{"formula": "In8SbAs7", "sg": "F-43m", "case": "(111) surface, ending in 4 In over SbAs3", "xc": "r2SCAN+rVV10", "work function φ [eV]": 3.30}
{"formula": "Ru2Al3 intermetallic", "sg": "I4/mmm", "case": "(101) face, half a plane of Al termination above Al and Ru", "xc": "r2SCAN meta-GGA", "work function φ [eV]": 4.16}
{"formula": "ErCuGe", "sg": "P63mc", "case": "(0001) surface, ending in half a plane of Er over Cu", "xc": "r2SCAN meta-GGA", "work function φ [eV]": 2.44}
{"formula": "ordered Sr0.5Ca0.5CuAs", "sg": "P-3m1", "case": "(0001) face, half a plane of Sr termination above CuAs", "xc": "r2SCAN meta-GGA", "remark": "The ionisation energy lies outside the usual range, so it may be wrong", "work function φ [eV]": 2.13}
{"formula": "VMo2S4", "sg": "C2/m", "case": "(001) surface, ending in half a plane of S over V", "xc": "r2SCAN meta-GGA", "work function φ [eV]": 4.57}
{"formula": "nickel iron palladium oxide (Ni2FePdO6)", "sg": "R3", "case": "(10-11) face, O termination above Fe, O and O", "xc": "r2SCAN meta-GGA", "work function φ [eV]": 6.45}
{"formula": "LiYGa4", "sg": "P-6m2", "case": "(0001) surface, ending in Li over Ga", "xc": "r2SCAN meta-GGA", "work function φ [eV]": 2.84}
{"formula": "SrPd2Al9 intermetallic", "sg": "I4_1/amd", "case": "(101) face, Sr termination above 2 Al", "xc": "r2SCAN meta-GGA", "work function φ [eV]": 3.00}
{"formula": "ScPtSn intermetallic", "sg": "P-62c", "case": "(0001) face, half a plane of Pt termination above Sc3Pt", "xc": "r2SCAN meta-GGA", "work function φ [eV]": 3.49}
{"formula": "LaAlGe", "sg": "I41md", "case": "(101) surface, ending in La over Al", "xc": "r2SCAN meta-GGA", "work function φ [eV]": 2.78}
{"formula": "ordered Mg0.2Hg0.8Se", "sg": "I-4m2", "case": "(103) face, Hg termination above Se, Hg, Se, Hg, Se and Hg", "xc": "r2SCAN+rVV10", "work function φ [eV]": 4.30}
{"formula": "Sr3In11 intermetallic", "sg": "Immm", "case": "(011) face, In termination above In and Sr", "xc": "r2SCAN meta-GGA", "work function φ [eV]": 4.01}
{"formula": "calcium copper phosphide (CaCu4P2)", "sg": "P4_2/mnm", "case": "(110) face, Ca2P2 termination above 2 Cu", "xc": "r2SCAN meta-GGA", "work function φ [eV]": 3.05}
{"formula": "Heusler InAu2Y", "case": "(100) face, half a plane of Au termination above YIn", "xc": "r2SCAN meta-GGA", "work function φ [eV]": 4.27}
{"formula": "SrHg2 intermetallic", "sg": "Imma", "case": "(101) face, Sr termination above 2 Hg", "xc": "r2SCAN meta-GGA", "work function φ [eV]": 2.50}
{"formula": "samarium gold germanide (SmAuGe)", "sg": "P6_3mc", "case": "(0001) face, Sm termination above Ge", "xc": "r2SCAN meta-GGA", "work function φ [eV]": 3.44}